First-principles data

| formula | case | method | remark | ¹⁷O QCC (C_Q) [MHz] | asymmetry parameter η of the electric field gradient tensor |
|---|---|---|---|---|---|
| amorphous InGaZnO4 of low density (5.24 g/cm³) | O atom (of a hydroxyl; neighbours In at 2.12 Å (which has 5 O), Zn at 2.19 Å (5 O), In at 2.32 Å (5 O); H at 0.967 Å; 0.97 Å from the defect) at interstitial H (charge -1; as a hydroxyl; nearest metals Zn at 2.4 Å, In at 2.7 Å, Zn at 2.8 Å, In at 2.9 Å and In at 2.9 Å) | LAK on r2SCAN geometries | such values missed their lab check; a learned potential made the glass; it may ionize in a larger cell; metals trap two of the electrons, and in HSE06 such forms are almost never as stable as charge +1 | -6.86 | 0.56 |